| compound | system | method | remark | result |
|---|---|---|---|---|
| Au ad-cluster of 3 atoms on Rh(111) | lowest in energy among the heaped or upright isomers | PBEsol | - | shortest Au-Au internuclear distance in the cluster 2.60 Å; nearest-neighbour distance to surface Rh 2.63 Å; Q_Bader of the cluster -0.28 e; sum of the Hirshfeld spin moments of the cluster atoms 0.0 μ_B; E_adh (vs. isolated cluster at its as-adsorbed geometry, positive if bound) 5.62 eV |
| Au_6/hydroxylated α-Al2O3(0001) with 15.3 μ-OH per nm² | energetically best arrangement flat on the substrate | r²SCAN+rVV10 | the flat form isn't level | shortest Au-Au internuclear distance in the cluster 2.60 Å; nearest-neighbour distance to surface O 2.23 Å; Q_Bader of the cluster -0.08 e; sum of the Hirshfeld spin moments of the cluster atoms 0.0 μ_B; E_adh (vs. isolated cluster at its as-adsorbed geometry, positive if bound) 2.07 eV |
| 4-atom Au cluster on single-layer hexagonal BN | energetically best arrangement flat on the substrate | r²SCAN+rVV10 | the flat form may be barely stable, or a saddle | shortest Au-Au internuclear distance in the cluster 2.60 Å; nearest-neighbour distance to surface B 2.97 Å; Q_Bader of the cluster -0.01 e; sum of the Hirshfeld spin moments of the cluster atoms 0.0 μ_B; E_adh (vs. isolated cluster at its as-adsorbed geometry, positive if bound) 0.91 eV |
| a 5-atom Au cluster on bare wurtzite ZnO(10-10) | lowest heaped or upright form | r²SCAN+rVV10 | - | shortest Au-Au internuclear distance in the cluster 2.54 Å; nearest-neighbour distance to surface O 2.08 Å; Q_Bader of the cluster -0.07 e; sum of the Hirshfeld spin moments of the cluster atoms 0.5 μ_B; E_adh (vs. isolated cluster at its as-adsorbed geometry, positive if bound) 5.46 eV |
| Au ad-cluster of 6 atoms on Mo(110) | energetically best arrangement flat on the substrate | r²SCAN+rVV10 | - | shortest Au-Au internuclear distance in the cluster 2.87 Å; nearest-neighbour distance to surface Mo 2.67 Å; Q_Bader of the cluster -2.87 e; sum of the Hirshfeld spin moments of the cluster atoms 0.0 μ_B; E_adh (vs. isolated cluster at its as-adsorbed geometry, positive if bound) 15.80 eV |
| gold cluster (n = 6) on a bare TaC(100) substrate | lowest in energy among the heaped or upright isomers | r²SCAN+rVV10 | - | shortest Au-Au internuclear distance in the cluster 2.69 Å; nearest-neighbour distance to surface C 2.13 Å; Q_Bader of the cluster -1.46 e; sum of the Hirshfeld spin moments of the cluster atoms 0.0 μ_B; E_adh (vs. isolated cluster at its as-adsorbed geometry, positive if bound) 7.96 eV |
| a 3-atom Au cluster on α-cristobalite SiO2(101) with 4.9 single silanols per nm² | lowest flat-lying form | r²SCAN+rVV10 | the flat form isn't level | shortest Au-Au internuclear distance in the cluster 2.51 Å; nearest-neighbour distance to surface O 2.26 Å; Q_Bader of the cluster -0.06 e; sum of the Hirshfeld spin moments of the cluster atoms 0.8 μ_B; E_adh (vs. isolated cluster at its as-adsorbed geometry, positive if bound) 1.47 eV |